First-principles data

Task: estimate the HISS result for Rb2AuCuSe2 (space group C2/m).
Answer: calculated band gap 2.62 eV

Q: What does r2SCAN+D3(BJ) give for MgS (space group P63mc) (remark: doubtful: it includes the strain energy of another functional's geometry)?
A: The energy per atom referenced to the P42/mnm structure is -28.23 meV/atom.

Task: estimate the SevenNet-0 (machine-learned potential) result for Cr1 Ni1 P1 (space group P-62m) (remark: without LO-TO splitting).
Answer: highest-frequency Γ mode without LO–TO splitting 359 1/cm

Task: estimate the HSE06 hybrid DFT result for Pb5Se3Te2 (space group Immm) (at 2 GPa).
Answer: calculated band gap 0.62 eV